First-principles data

Calculations on the (100) surface of LaRh5Si2 [Immm] with r2SCAN meta-GGA yield a work function Φ of 4.2 eV.
Calculations on Y3AgN [#63] with r2SCAN meta-GGA yield a K$_{0}$ of 82 GPa.
Calculations on BiZn$_{15}$V$_{16}$O$_{48}$ [P1] with r2SCAN+U yield a V/N of 11 Å³ per atom.
Calculations on Pd$_{3}$S$_{2}$ [R32] with r2SCAN meta-GGA yield an elastic shear modulus of 34 GPa and a Young's modulus of 93 GPa.
Calculations on Sr3N2 [Ia-3] with r2SCANh yield a calculated direct gap E$_{g}$^dir of 1.25 eV, a calculated SOC-corrected band gap of 1.22 eV, a mass density of 4.21 g/cm^3 and an energy relative to the most stable decomposition products of 24 meV per atom.
Calculations on CaPtTeO$_{6}$ [P312] with HSE06 hybrid DFT yield a calculated VBM–CBM gap of 4.1 eV.
With r2SCAN meta-GGA, we obtain for a (111)-oriented surface of Lu$_{7}$Bi$_{8}$AlO$_{32}$ [C2] (remark: may be polar) an E$_{surf}$ of 1.1 J m⁻².
With r2SCAN meta-GGA, we obtain for Ho4PdGa12 [Im-3m] (remark: 4f levels left out) a calculated VBM–CBM gap of 0.0 eV.
With HSE06 hybrid DFT, we obtain for Gd$_{15}$Cu$_{16}$VO$_{48}$ [R3] (remark: the magnetic order is undecided) a total magnetic moment per atom of 0.1 μB per atom.
Calculations on Y at infinite dilution in Ti$_{3}$SiN [Cmcm] with r2SCAN meta-GGA yield an yttrium heat of solution of 1.07 eV, an yttrium solution energy E$_{sol}$ at saturation of 1.79 eV and an Y impurity relaxation volume Ω$_{rel}$ of 11.6 Å^3.
With derived from HSE06, and from the study of a defect (r2SCAN, against HSE06's band edges, with one trapped carrier's self-interaction removed), we obtain for Ca$_{\mathrm{La}}$ in La$_{2}$MgO$_{4}$ [Cmce] an energy distance of the dopant acceptor level from the valence or conduction band edge, whichever is closer of 0.88 eV.
Calculations on LuY$_{7}$Cr$_{8}$Te$_{8}$O$_{48}$ [P$\bar{1}$] with r2SCAN+U yield a largest site-resolved magnetic moment of 2.42 Bohr magnetons, a saturation magnetisation μ_0M_s of 0.00 T and an energy of the lowest non-ferromagnetic order relative to the ferromagnetic state of -5 meV per magnetic atom.